Simulation summary

| formula | space group | theory | transport spin polarization (negative if minority spins dominate) [%] |
|---|---|---|---|
| AuIn₂ | R-3m | r2SCAN | 0.0 |
| ThPtGe | P6₃mc | r2SCAN | 0.0 |
| 2H-BaCoO3 | P63/mmc | r2SCAN | -100 |
| Sc6Ta3N7 | R-3m | r2SCAN | 0.0 |